Simulation summary

At the PBEsol level, Ti2 cluster adsorbed on clean RuAl(110) (most stable flat-lying geometry) shows a minimum Ti-Ti interatomic distance in the cluster of 3.39 angstrom, a shortest distance to a surface Ru atom of 2.16 angstrom, a cluster net charge from Bader analysis of 1.59 e, a total Hirshfeld spin moment of the cluster of 0.0 μB and an adhesion energy relative to the free cluster frozen in its supported geometry (positive = bound) of 11.50 eV.